At the r2SCAN+U level, rhombohedral FeLiO6Pm2 (R-3, No. 148) shows an EFG Vzz (O) of 8.01 ×10²¹ V/m², an electric field gradient asymmetry η at the oxygen nucleus of 0.25, an O NQCC (absolute value) of 4.96 MHz and a frequency of the uppermost O NQR line of 1.47 MHz.